Calculated properties

gas-phase dissociative ionization e⁻ + RuMe → Ru⁺ + CH3 + 2 e⁻
functional: CCSD(T)//ωB97X-D3(BJ)
remark: not checked against measurements; an atom's spin-orbit lowering may be too small
thermochemical threshold at 0 K: 9.44 eV

the gas-phase dissociative ionization e⁻ + ZnCl(hmds) → Zn(hmds)⁺ + Cl + 2 e⁻, hmds: bis(trimethylsilyl)amido
functional: ωB97M-V//ωB97X-D3(BJ)
remark: not checked against measurements
thermochemical threshold at 0 K: 11.95 eV

the gas-phase dissociative electron attachment e⁻ + SiHFI → SiHF + I⁻
functional: B2GP-PLYP-D3(BJ)//ωB97X-D3(BJ)
remark: not checked against measurements
thermochemical threshold at 0 K: -0.96 eV

F-atom loss on electron ionization of gaseous MoF₅ (products: MoF₄⁺ + F + 2 e⁻)
functional: r2SCAN-D4//ωB97X-D3(BJ)
remark: not checked against measurements
thermochemical threshold at 0 K: 13.54 eV

gas-phase ion-pair formation e⁻ + GaMe2(PH3) → GaMe2⁻ + PH3⁺ + e⁻
functional: ωB97M-V//ωB97X-D3(BJ)
remark: not checked against measurements
thermochemical threshold at 0 K: 9.08 eV

gas-phase negative ion formation via e⁻ + HfOBr → HfO + Br⁻
functional: ωB97M-V//ωB97X-D3(BJ)
remark: not checked against measurements
thermochemical threshold at 0 K: 0.20 eV

gas-phase dissociative ionization e⁻ + EtCOOH → CH3CH2CO⁺ + OH + 2 e⁻, parent molecule: propionic acid
functional: PBE0-D3(BJ)//ωB97X-D3(BJ)
thermochemical threshold at 0 K: 11.45 eV

the gas-phase ion-pair formation e⁻ + WH2F3 → WH2F2⁺ + F⁻ + e⁻
functional: PBE0-D3(BJ)//ωB97X-D3(BJ)
remark: not checked against measurements
thermochemical threshold at 0 K: 9.77 eV

gas-phase dissociative ionization e⁻ + Ru(CO)2(CNMe) → Ru(CO)(CNMe) + CO⁺ + 2 e⁻, CNMe: methyl isocyanide
functional: PBE0-D3(BJ)//ωB97X-D3(BJ)
remark: not checked against measurements; a ground state's spin is unsure
thermochemical threshold at 0 K: 15.94 eV

gas-phase dissociative electron attachment e⁻ + Ge(CH2Ph)Cl3 → GeCl3⁻ + CH2Ph
functional: PBE0-D3(BJ)//ωB97X-D3(BJ)
remark: not checked against measurements
thermochemical threshold at 0 K: -1.00 eV

the gas-phase ion-pair formation e⁻ + AuCl(PH3) → Au(PH3)⁺ + Cl⁻ + e⁻
functional: PBE0-D3(BJ)//ωB97X-D3(BJ)
remark: not checked against measurements
thermochemical threshold at 0 K: 7.47 eV

gas-phase dissociative electron attachment e⁻ + Zn(vinyl)2 → Zn(vinyl) + C2H3⁻
functional: ωB97M-V//ωB97X-D3(BJ)
remark: not checked against measurements
thermochemical threshold at 0 K: 2.83 eV

gas-phase DEA reaction Co(O)H + e⁻ → CoH⁻ + O
functional: CCSD(T)//ωB97X-D3(BJ)
remark: not checked against measurements; some of this molecule's thresholds have a large triples correction; a ground state's spin is unsure
thermochemical threshold at 0 K: 3.64 eV

gas-phase DEA reaction SbHCl₂ + e⁻ → SbHCl⁻ + Cl
functional: B2GP-PLYP-D3(BJ)//ωB97X-D3(BJ)
remark: not checked against measurements
thermochemical threshold at 0 K: 1.67 eV

gas-phase DEA reaction SiH₃SiH + e⁻ → Si(SiH₃)⁻ + H
functional: ωB97M-V//ωB97X-D3(BJ)
remark: not checked against measurements
thermochemical threshold at 0 K: 1.59 eV

gas-phase DEA reaction Ge(O)H + e⁻ → GeO⁻ + H
functional: r2SCAN-D4//ωB97X-D3(BJ)
remark: not checked against measurements
thermochemical threshold at 0 K: 0.46 eV

gas-phase dissociative electron attachment e⁻ + Zr(OiPr)3 → Zr(OiPr)2⁻ + OiPr
functional: PBE0-D3(BJ)//ωB97X-D3(BJ)
remark: not checked against measurements
thermochemical threshold at 0 K: 4.57 eV

gas-phase dissociative ionization e⁻ + allyl → CH2CHCH⁺ (rearranged) + H + 2 e⁻, parent molecule: allyl radical
functional: B2GP-PLYP-D3(BJ)//ωB97X-D3(BJ)
remark: not checked against measurements
thermochemical threshold at 0 K: 11.88 eV

gas-phase dissociative electron attachment e⁻ + AlCl(NMe2) → AlCl + NMe2⁻
functional: r2SCAN-D4//ωB97X-D3(BJ)
remark: not checked against measurements
thermochemical threshold at 0 K: 1.62 eV

gas-phase ion-pair formation e⁻ + TiCpF2 → TiF2⁺ + Cp⁻ + e⁻
functional: PBE0-D3(BJ)//ωB97X-D3(BJ)
remark: not checked against measurements
thermochemical threshold at 0 K: 10.25 eV

the gas-phase dissociative electron attachment e⁻ + SbMe2(SMe) → SbMe2⁻ + SMe
functional: r2SCAN-D4//ωB97X-D3(BJ)
remark: not checked against measurements
thermochemical threshold at 0 K: 1.69 eV

gas-phase ion-pair formation e⁻ + GaMe2(NHMe) → GaMe2⁻ + NHMe⁺ (rearranged) + e⁻
functional: PBE0-D3(BJ)//ωB97X-D3(BJ)
remark: not checked against measurements
thermochemical threshold at 0 K: 8.74 eV

Cl-atom loss on electron ionization of gaseous RuCl₃(NH₂) (products: RuCl₂(NH₂)⁺ + Cl + 2 e⁻)
functional: B2GP-PLYP-D3(BJ)//ωB97X-D3(BJ)
remark: not checked against measurements; spin-contaminated
thermochemical threshold at 0 K: 11.50 eV

gas-phase dissociative electron attachment e⁻ + Al(iBu)Cl2 → AlCl2⁻ + iBu
functional: ωB97M-V//ωB97X-D3(BJ)
remark: not checked against measurements
thermochemical threshold at 0 K: 1.09 eV

gas-phase dissociative electron attachment e⁻ + ZnMe(O2CH) → ZnMe⁻ + O2CH
functional: PBE0-D3(BJ)//ωB97X-D3(BJ)
remark: not checked against measurements
thermochemical threshold at 0 K: 3.67 eV

TiCl₂(NC₄H₈) + Cl⁺ + 2e⁻ channel in the electron ionization of gas-phase TiCl₃(NC₄H₈), ligand: pyrrolidino
functional: r2SCAN-D4//ωB97X-D3(BJ)
remark: not checked against measurements
thermochemical threshold at 0 K: 17.46 eV

Si(OSiH₃) + H⁺ + 2e⁻ channel in the electron ionization of gas-phase SiH(OSiH₃)
functional: B2GP-PLYP-D3(BJ)//ωB97X-D3(BJ)
remark: not checked against measurements
thermochemical threshold at 0 K: 16.62 eV

gas-phase dissociative electron attachment e⁻ + SiMe(NH2) → Si(NH2)⁻ + CH3
functional: r2SCAN-D4//ωB97X-D3(BJ)
remark: not checked against measurements; a ground state's spin is unsure
thermochemical threshold at 0 K: 2.69 eV

gas-phase ion-pair formation e⁻ + SiN → Si⁻ + N⁺ + e⁻, parent molecule: silicon mononitride
functional: B2GP-PLYP-D3(BJ)//ωB97X-D3(BJ)
remark: not checked against measurements
thermochemical threshold at 0 K: 17.53 eV

gas-phase negative ion formation via e⁻ + SnOI → SnO + I⁻
functional: r2SCAN-D4//ωB97X-D3(BJ)
remark: not checked against measurements
thermochemical threshold at 0 K: -2.03 eV

gas-phase DEA reaction RuBr(CO)₄ + e⁻ → Ru(CO)₄⁻ + Br
functional: PBE0-D3(BJ)//ωB97X-D3(BJ)
remark: not checked against measurements
thermochemical threshold at 0 K: 0.50 eV

gas-phase DEA reaction SF₂Br + e⁻ → SF₂⁻ + Br
functional: r2SCAN-D4//ωB97X-D3(BJ)
remark: not checked against measurements
thermochemical threshold at 0 K: -0.64 eV